Calculated properties

Calculations on tetragonal Ga2Mg [I4/mmm, no. 139] with GGA-PBEsol yield an E_form of -0.08 eV per atom. In the lab, Ga2Mg (phase not stated) shows a formation enthalpy of -27.72 kJ/mol (derived from measured fusion and liquid mixing enthalpies, fusion and mixing calorimetry).
Calculations on the (101) face of tetragonal GaPt4Sn [P4/mmm, no. 123] (13.7 Å film) with GGA-PBEsol (remark: doubtful) yield a density of electronic states g(E) within roughly 0.2 eV on either side of the Fermi level of 0.436 states/eV per atom.
Calculations on the Si_{Sb} defect (site 1 of 3) in monoclinic ordered In0.5Al0.5P0.25Sb0.75 [Pm, no. 6] (1 in 12) with HSE (remark: doubtful) yield a ΔE_sub of 0.94 eV.
Calculations on the (100) surface of CaAu2In2 [I4/mmm] (8.6 Å film) with rMS-RPBEl yield a theoretical energy band gap of 0.00 eV.
Calculations on the (110) surface of AcSCl [F-43m] (17.2 Å film) with HISS yield a theoretical energy band gap of 4.57 eV.
Calculations on the (001) face of tetragonal In4Pd [P4/nbm, no. 125] (11.6 Å film) with EV93 yield a density of electronic states g(E) within roughly 0.2 eV on either side of the Fermi level of 0.387 states/eV per atom.
With GGA-PBEsol, we obtain for the (010) face of orthorhombic LaMg2Pt [Cmcm, no. 63] (15.5 Å film) a density of electronic states g(E) within roughly 0.2 eV on either side of the Fermi level of 0.638 states/eV per atom.
Calculations on the Ge_{Si} defect in tetragonal Ga2SiTe [I-42d, no. 122] (1 in 8) with HSE yield a ΔE_sub of -0.18 eV.
Calculations on MAX-phase CGaZr2 with SevenNet-0 (machine-learned potential) yield an elastic tensor component C44 of 44.48 GPa, a Poisson's ratio (Voigt–Reuss–Hill average) of 0.344, a longitudinal sound speed in the polycrystalline material of 5.291 km s⁻¹, a transverse wave speed c_T in a polycrystalline solid of 2.583 km s⁻¹ and a Debye temperature from elastic wave velocities of 333.4 K.
With SOGGA11, we obtain for tetragonal AsSSc [P4/nmm, no. 129] a theoretical energy gap between occupied and unoccupied states of 0.000 eV.
With GGA-PBEsol, we obtain for In2Al3Sb5 [Imm2] a longitudinal sound speed in the polycrystalline material of 4.120 km s⁻¹, a transverse wave speed c_T in a polycrystalline solid of 2.283 km s⁻¹ and a Debye temperature from elastic wave velocities of 240.5 K.
Calculations on the (110) face of tetragonal ordered CoIn0.2Al0.8 [P4/mmm, no. 123] (4.0 Å film) with SevenNet-0 (machine-learned potential) yield a surface energy γ of 1.93 J/m2.